Formula & System & Method & Remark & Reaction energy (electronic) [eV] & Reaction free energy at 200 °C with each gas at 1 bar [eV] & Reaction free energy at 300 °C with each gas at 1 bar [eV] & Reaction free energy at 400 °C with each gas at 1 bar [eV] \\
\hline
reaction 1/2 [RhCl3]2(g) → Rh(s) + 3/2 Cl2(g) & - & RPBE//rev-vdW-DF2 & this method missed its lab check, putting depositions too far uphill & 1.12 & 0.58 & 0.48 & 0.37 \\
reaction Ir(C2H4)2Cp(g) + 18 H2O(g) → Ir(s) + 9 CO2(g) + 49/2 H2(g) & - & rev-vdW-DF2 & this method missed its lab check, putting depositions too far uphill & 7.06 & -4.49 & -6.01 & -7.59 \\
reaction Co(CH2CHCH2)(CO)3(g) + Si2H6(g) → CoSi2(s) + 1/2 C2H4(g) + C2H2(g) + 3 CO(g) + 7/2 H2(g) & - & RPBE//rev-vdW-DF2 & this method missed its lab check, putting depositions too far uphill & 2.91 & -1.18 & -1.93 & -2.68 \\
reaction MoO₂Cl₂(g) + 10 SiH₃Cl(g) → MoSi₂(s) + 6 SiCl₂(g) + 2 SiO(g) + 15 H₂(g), per MoO₂Cl₂ consumed & - & r²SCAN+rVV10//rev-vdW-DF2 & this method missed its lab check, putting depositions too far uphill & 10.40 & 2.63 & 1.19 & -0.26 \\
reaction 1/2 [RhCl(CO)2]2(g) + 2 SiH2I2(g) → RhSi(s) + SiI4(g) + 2 CO(g) + 3/2 H2(g) + HCl(g) & - & optB88-vdW//rev-vdW-DF2 & this method missed its lab check, putting depositions too far uphill & 0.00 & -1.82 & -2.16 & -2.50 \\
the reaction Mo(CH2CHCH2)Cp(CO)2(g) + 3 chd(g) → Mo(s) + 3 C6H6(g) + 8/3 CH3CHCH2(g) + 2 CO(g) & chd: 1,3-cyclohexadiene & rev-vdW-DF2 & this method missed its lab check, putting depositions too far uphill & -0.01 & -2.99 & -3.57 & -4.14 \\
reaction Ir(C2H4)2(acac)(g) → Ir(s) + 17/4 C(s) + CO2(g) + 15/4 CH4(g) & acac: acetylacetonate & r²SCAN+rVV10//rev-vdW-DF2 & this method missed its lab check, putting depositions too far uphill & -4.37 & -6.84 & -7.31 & -7.76 \\
the reaction WF6(g) + 7/4 Si2H6(g) → WSi2(s) + 3/2 SiF4(g) + 21/4 H2(g) & - & r²SCAN+rVV10//rev-vdW-DF2 & this method missed its lab check, putting depositions too far uphill & -6.94 & -8.94 & -9.31 & -9.69 \\
reaction Ru(acac)2(CO)2(g) → Ru(s) + 3 C2H2(g) + 6 CO(g) + 4 H2(g) & acac: acetylacetonate & rev-vdW-DF2 & this method missed its lab check, putting depositions too far uphill & 15.61 & 5.59 & 3.83 & 2.06 \\
reaction TaCl5(g) + 3/2 Si3H8(g) → TaSi2(s) + 5/2 SiCl2(g) + 6 H2(g) & - & r²SCAN+rVV10//rev-vdW-DF2 & this method missed its lab check, putting depositions too far uphill & 2.29 & -1.33 & -2.00 & -2.68 \\
the reaction 13/3 Al(CH3)3(g) + TiI4(g) + 13/2 H2(g) → Al3Ti(s) + 4/3 AlI3(g) + 13 CH4(g) & - & r²SCAN+rVV10//rev-vdW-DF2 & this method missed its lab check, putting depositions too far uphill & -10.22 & -9.35 & -9.39 & -9.39 \\
reaction CoH(PF3)4(g) + 3/2 SiH3Cl(g) → CoSi(s) + 1/2 SiHCl3(g) + 4 PF3(g) + 5/2 H2(g) & - & r²SCAN+rVV10//rev-vdW-DF2 & this method missed its lab check, putting depositions too far uphill & 1.56 & -1.80 & -2.42 & -3.04 \\
the reaction NbCl5(g) + 13/4 SiH3N(CH3)2(g) → NbSi2(s) + 5/4 SiCl4(g) + 13/4 CH3NCH2(g) + 13/2 H2(g) & - & optB88-vdW//rev-vdW-DF2 & this method missed its lab check, putting depositions too far uphill & 2.96 & -1.52 & -2.30 & -3.08 \\
reaction 2 IrCp(CO)2(g) + 11 AlH3(N(CH3)3)(g) → Ir2Al9(s) + 2 AlCp(g) + 11 N(CH3)3(g) + 4 CO(g) + 33/2 H2(g) & - & RPBE//rev-vdW-DF2 & this method missed its lab check, putting depositions too far uphill & -3.97 & -16.84 & -19.31 & -21.81 \\
reaction 2 Ni(Me-amd)2(g) + SiH4(g) → Ni2Si(s) + 4 CH3CHNCH3(g) + 4 HCN(g) + 4 H2(g) & Me-amd: N,N'-dimethylacetamidinate & RPBE//rev-vdW-DF2 & this method missed its lab check, putting depositions too far uphill & 2.29 & -4.90 & -6.18 & -7.47 \\
reaction 13/3 TiSi2(s) + Ti(CH3CH(CH3)O)4(g) → 2 SiO2(s) + 20/3 SiC(s) + 16/3 TiC(s) + 14 H2(g) & - & optB88-vdW//rev-vdW-DF2 & this method missed its lab check, putting depositions too far uphill & -8.14 & -17.47 & -18.76 & -20.08 \\
the reaction Si2H6(g) → 2 Si(s) + 3 H2(g) & - & r²SCAN+rVV10//rev-vdW-DF2 & not checked against measurements & -0.48 & -1.46 & -1.64 & -1.82 \\
reaction Ni(dmap)2(g) + SiH2Cl2(g) → NiSi(s) + 2 CH3N(CH3)CH2C(CH3)O(g) + H2(g) + 2 HCl(g) & dmap: 1-dimethylamino-2-propoxide & RPBE//rev-vdW-DF2 & this method missed its lab check, putting depositions too far uphill & 0.66 & -2.16 & -2.67 & -3.18 \\
reaction TiCl₄(g) + 4 SiH₃CH₃(g) → TiSi₂(s) + 2 SiCl₂(g) + 4 H₂(g) + 4 CH₄(g), per TiCl₄ consumed & - & optB88-vdW//rev-vdW-DF2 & this method missed its lab check, putting depositions too far uphill & 1.90 & -0.80 & -1.34 & -1.90 \\
reaction 5 TaF5(g) + 37/4 SiCl4(g) + 37/2 H2(g) → Ta5Si3(s) + 25/4 SiF4(g) + 37 HCl(g) & - & r²SCAN+rVV10//rev-vdW-DF2 & this method missed its lab check, putting depositions too far uphill & 18.27 & 11.05 & 9.50 & 7.98 \\
the reaction Ni(PF3)4(g) + 1/2 [AlCl3]2(g) + 3/2 H2(g) → NiAl(s) + 4 PF3(g) + 3 HCl(g) & - & RPBE//rev-vdW-DF2 & this method missed its lab check, putting depositions too far uphill & 3.53 & 0.29 & -0.32 & -0.93 \\
reaction Cu(hfac)(vtms)(g) + 3/2 [Al(N(CH3)2)3]2(g) + 7/2 H2(g) → CuAl2(s) + Al(N(CH3)2)2(hfac)(g) + vtms(g) + 7 HN(CH3)2(g) & hfac: hexafluoroacetylacetonate, vtms: vinyltrimethylsilane, SiC5H12 & r²SCAN+rVV10//rev-vdW-DF2 & this method missed its lab check, putting depositions too far uphill & 2.19 & -0.56 & -1.23 & -1.87 \\
the reaction 3 NiCp2(g) + 2 SiCl4(g) + 7 H2(g) → Ni3Si2(s) + 6 CpH(g) + 8 HCl(g) & - & RPBE//rev-vdW-DF2 & this method missed its lab check, putting depositions too far uphill & 0.19 & -1.39 & -1.80 & -2.19 \\
reaction 5 Al(C2H5)3(g) + TiI4(g) → TiAl(s) + 4 Al(C2H5)2I(g) + 7 C2H2(g) + 21/2 H2(g) & - & RPBE//rev-vdW-DF2 & this method missed its lab check, putting depositions too far uphill & 19.43 & 7.20 & 5.18 & 3.13 \\